Formula & Case & Functional & Remark & Result \\
\hline
gas-phase reaction SiH3Me + NH3 → SiH2Me(NH2) + H2 & - & CCSD(T)//PBE0-D3(BJ) & - & reaction enthalpy at 298 K -37.6 kJ/mol \\
bimolecular gas-phase abstraction step H + WOCl$_4$ → WOCl$_3$ + HCl & - & PBE0-D3(BJ)//ωB97X-D3(BJ) & the same calculation in ωB97M-V missed its lab check on transition metals' reaction enthalpies; strong spin-orbit coupling is left out & reaction enthalpy at 298 K -136.6 kJ/mol \\
gas-phase reaction BCl3 + NH3 → BCl2(NH2) + HCl & - & CCSD(T)//PBE0-D3(BJ) & not checked against measurements & reaction enthalpy at 298 K -52.9 kJ/mol \\
the gas-phase reaction Al(C2H5)2Cp → AlH(C2H5)Cp + C2H4 & - & ωB97M-V//PBE0-D3(BJ) & this method missed its lab check & reaction enthalpy at 298 K 119.2 kJ/mol \\
gas-phase reaction RuCp2 + Si(OH)3(Si(OH)3) → Ru(Si(OH)3)Cp + Si(OH)3(cyclo[CHCHCHCHCH]) & second reactant: a molecular model of an oxygen vacancy, which is an Si-Si bond; surface modeled: silica & PBE0-D3(BJ)//ωB97X-D3(BJ) & not checked against measurements; the new group bends back onto the metal, which a surface may not allow & reaction enthalpy at 298 K 282.5 kJ/mol \\
gas-phase reaction MoCl5 + cyclo[OSiH2OSiH2OSiH2OSiH2] → Mo(OSiH2OSiH2OSiH2OSiH2Cl)Cl4 & second reactant: a molecular model of a siloxane ring of four Si; surface modeled: silica & PW6B95-D3(BJ)//ωB97X-D3(BJ) & not checked against measurements & reaction enthalpy at 298 K -42.1 kJ/mol \\
the gas-phase reaction SiH(NMe2)3 + H2O → Si(NMe2)3(OH) + H2 & - & ωB97M-V//PBE0-D3(BJ) & - & reaction enthalpy at 298 K -104.6 kJ/mol; Gibbs energy of reaction at 298 K and 1 bar -97 kJ/mol; Gibbs energy of reaction at 500 K and 1 bar -92 kJ/mol; Gibbs energy of reaction at 700 K and 1 bar -88 kJ/mol \\
the gas-phase reaction Ta(OEt)5 → TaH(OEt)4 + MeCHO & - & PBE0-D3(BJ) & not checked against measurements & reaction enthalpy at 298 K 195.7 kJ/mol; reaction entropy at 298 K and 1 bar 182 J/(mol K) \\
gas-phase reaction Al(CH3)2I → Al(CH3)I + CH3 & - & optB88-vdW//PBE0-D3(BJ) & not checked against measurements & reaction enthalpy at 298 K 317.8 kJ/mol \\
the gas-phase reaction Sn(OtBu)4 + H2O → Sn(OH)(OtBu)3 + tBuOH & - & ωB97M-V//PBE0-D3(BJ) & not checked against measurements & reaction enthalpy at 298 K 12.5 kJ/mol; Gibbs energy of reaction at 298 K and 1 bar -4 kJ/mol; Gibbs energy of reaction at 500 K and 1 bar -18 kJ/mol; Gibbs energy of reaction at 700 K and 1 bar -33 kJ/mol \\
gas-phase reaction CH2CO → CH2 + CO & - & r²SCAN-D4//PBE0-D3(BJ) & not checked against measurements & reaction enthalpy at 298 K 346.5 kJ/mol \\
the gas-phase reaction SiF3I → SiF3 + I & - & PBE0-D3(BJ) & - & reaction enthalpy at 298 K 320.7 kJ/mol; reaction entropy at 298 K and 1 bar 135 J/(mol K) \\
gas-phase reaction InH2(NEt2) → InH + HNEt2 & - & PBE0-D3(BJ) & not checked against measurements & reaction enthalpy at 298 K 17.5 kJ/mol; reaction entropy at 298 K and 1 bar 137 J/(mol K) \\
gas-phase reaction La(NEtMe)3 → LaH(NEtMe)2 + MeN=CHMe & - & ωB97M(2)//PBE0-D3(BJ) & not checked against measurements & reaction enthalpy at 298 K 173.1 kJ/mol \\
gas-phase reaction CH3C(CH2)OH → CH3CCH + H2O & - & ωB97M(2)//PBE0-D3(BJ) & not checked against measurements & reaction enthalpy at 298 K 117.7 kJ/mol \\
gas-phase reaction Zr(NMe2)3(O2CH) → ZrH(NMe2)3 + CO2 & - & r²SCAN-D4//PBE0-D3(BJ) & not checked against measurements & reaction enthalpy at 298 K 179.5 kJ/mol \\